First-principles data

We ran r2SCAN+D3(BJ) on Re1 Se4 V1 (space group #8) (at 2 GPa) and found that its electronic density of states near the Fermi level (within about 0.2 eV) is 0.321 states/eV per atom.
We ran N12 on Co2 Nb3 Si4 Ta1 (space group #5) and found that its calculated energy gap is 0.0 eV.
When Al1 Co2 Ni1 (space group #123) is calculated with LDA, the calculated energy gap is 0.0 eV.
When As6 B4 Ga1 In1 (space group #8) (-3% axial strain in the [001] direction) is calculated with TASK, the calculated minimum direct band gap is 0.997 eV.